{"compound": "TlMg₁₂Zn₃Se₁₆ (110)", "space_group": "#217", "method": "DFT (r2SCAN)", "surface energy γ [J/m2]": 0.54}